Simulation summary

orthorhombic Li4W3Ta3 (space group Amm2) / BEEF-vdW / DOS near EF (about ±0.4 eV): 0.847 states/eV per atom